Computed values

formula, case, theory, remark, result
missing O atom near the interface of an Al2O3 film on In0.5Ga0.5As(110), "0.8 Å into the amorphous Al2O3 from interface 2, the lower (110) face of In0.5Ga0.5As against Al2O3, at a site bonded to 2 Al + 1 Ga", HSE06, one site in one model; this method missed its lab check, "a_iso (27Al, atom with the most spin, q = -1) 703.1 MHz"
an O vacancy near the interface of orthorhombic HfO2(100) on amorphous Al2O3, "0.1 Å into the amorphous Al2O3 from interface 2, at a site bonded to 2 Al + 2 Hf", HSE06, one site in one model; this method missed its lab check, "a_iso (27Al, atom with the most spin, q = +1) 344.4 MHz"